Simulation summary

compound; system; method; remark; apparent activation energy relative to the separated reactants [eV]; activation energy from the adsorbed state [eV]; shift of the transition-state energy by the inhibitor, inhibited less uninhibited surface, each at its best site [eV]
bare Ru(0001) surface; "reaction AlMe3 → C3H8Al* + H* (by C-H scission; AlMe3 = trimethylaluminium) at a full inhibitor layer of acetic acid (bound by AcOH → C2H3O2* + ½ H2; 7.6 per nm²), less one molecule per cell,, 1.57 nm² cell"; r²SCAN+rVV10; "not checked against measurements; an unconfirmed saddle; the inhibitors move aside, over an unknown barrier"; -0.45; 0.24; 1.26